DFT results

Calculations on CrMn2Si (P4/mmm) with MACE-MPA-0 (machine-learned potential) yield a modulus of rigidity (Hill average) of 99.91 GPa, an E<sub>Hill</sub> of 250.7 GPa, an elastic constant C<sub>11</sub> of 235.0 GPa, an elastic constant C<sub>12</sub> of 130.8 GPa, an elastic constant C<sub>13</sub> of 115.8 GPa and an elastic constant C<sub>33</sub> of 357.7 GPa.
Calculations on monoclinic TaNb<sub>2</sub>Al<sub>9</sub> (C2/m) with PET-OMat-S (machine-learned potential) yield a modulus of rigidity (Hill average) of 92.74 GPa, an E<sub>Hill</sub> of 223.1 GPa, a Poisson's ratio (Hill) of 0.203, a longitudinal sound velocity v<sub>l</sub> (polycrystalline) of 6.874 km/s, a S-wave velocity of the polycrystalline material of 4.197 km/s and a θ<sub>D</sub> from elastic constants of 547.4 K.
Calculations on RbCl2F (P4/mmm) with PET-MAD-S 1.6 (machine-learned potential) yield a modulus of rigidity (Hill average) of 6.58 GPa, an E<sub>Hill</sub> of 17.96 GPa, an elastic constant C<sub>11</sub> of 32.01 GPa, an elastic constant C<sub>12</sub> of 14.64 GPa, an elastic constant C<sub>13</sub> of 6.63 GPa and an elastic constant C<sub>33</sub> of 90.93 GPa.
Calculations on monoclinic Pb<sub>3</sub>Sn<sub>3</sub>S<sub>4</sub>TeSe (Cm) with PET-OMAD-S (machine-learned potential) yield a modulus of rigidity (Hill average) of 25.21 GPa, an E<sub>Hill</sub> of 65.03 GPa, a highest Γ-point phonon frequency of the simulation cell of 215.0 cm^-1, an excess enthalpy over a mechanical mixture of P3m1 Pb<sub>3</sub>Sn<sub>3</sub>S<sub>4</sub>Se<sub>2</sub> and P3m1 Pb<sub>3</sub>Sn<sub>3</sub>S<sub>4</sub>Te<sub>2</sub> of 3.979 meV atom⁻¹, a Poisson's ratio (Hill) of 0.290 and a longitudinal sound velocity v<sub>l</sub> (polycrystalline) of 3.511 km/s.